## TaNbC2 [No. 187]
rev-vdW-DF2 results
electronic density of states near the Fermi level (within about 0.2 eV): 0.815 states/eV per atom
mean Fermi speed: 3.402 10⁵ m/s

## YLuB4C4 [P4/m]
AM05 results
electronic density of states near the Fermi level (within about 0.2 eV): 0.173 states/eV per atom